| Compound | Space group | Method | Atomic volume [Å3/atom] |
|---|---|---|---|
| TiSc2B6 | P6/mmm | r²SCAN+rVV10 | 9.5 |